Calculated properties

- Sr$_3$Si$_2$P$_4$ (space group #15), at 300 K: r2SCAN+rVV10 frequency at 50% cumulative lattice thermal conductivity for 100 nm grains 59 1/cm, frequency at 90% cumulative lattice thermal conductivity for 100 nm grains 144 1/cm